Computed values

DFT-r2SCAN gives Ir2Cr (Fmmm, orthorhombic) a crystal density of 18.16 g cm⁻³, a mean nearest-neighbour (NN) spacing of 2.581 Å, an a-axis lattice constant of 3.789 Å, a unit-cell parameter b of 3.791 Å, a c-axis length of 11.11 Å and an avg. NN distance at the Ir site (12 neighbors) of 2.685 Å.
DFT-HSE06 predicts that MoNb7Al4 (I4/mmm, tetragonal) has a formation enthalpy of -0.21 eV per atom.
DFT-HSE06 predicts that ScTeSe (Cm, monoclinic) has a mean atomic volume of 24.3 Å³ per atom.
PBE0 predicts that ordered Rb0.5Na0.5ZnP (P-3m1, trigonal) has a calculated bandgap energy of 2.35 eV.
mBEEF gives CdYAsSe (R3m) a formation enthalpy of -1.00 eV per atom.
HSEsol gives Co2MgSrSi2 (P-3m1, trigonal) (remark: doubtful) a VRH shear modulus G of 52.63 GPa, a polycrystalline Young's modulus (Hill) of 120.9 GPa, a single-crystal elastic constant C11 of 147.4 GPa, a single-crystal elastic constant C12 of 29.21 GPa, a single-crystal elastic constant C13 of 5.49 GPa and a single-crystal elastic constant C33 of 142.3 GPa.
CHGNet 0.3.0 (machine-learned potential) predicts that Al4AsS3 (I4/mmm, tetragonal) (under uniaxial strain of +1.2% in the [001] direction) has a minimum optical phonon frequency ω_min at the Γ point (imaginary modes negative) of -285.1 cm-1.
DFT-PBEsol predicts that WInAlO6 (P312, trigonal) has an electron effective mass m* of 0.97 mₑ.
DFT-r2SCAN predicts that PbCdSSe (R3m) has a mean atomic volume of 24.7 Å³ per atom.
vdW-DF-cx gives K4ZnSb2 (R-3m) (+1% biaxial strain in the (10-10) plane) a strain energy of 0.856 meV per atom and a mean in-plane stress σ∥ (positive = tensile) of 0.319 GPa.
DFT-HSE06 predicts that ordered CaZnGe0.5Sn0.5 (P-6m2, hexagonal) has a formation enthalpy of -0.52 eV per atom.
r²SCAN+D3(BJ)-ATM predicts that VBi2SbO8 (I-4, tetragonal) (under 20 GPa) has a ⟨ε∞⟩ of 6.340, a n_avg (long-wavelength limit, mean over directions) of 2.518 and a linear birefringence (e-ray index minus o-ray index) of -0.103.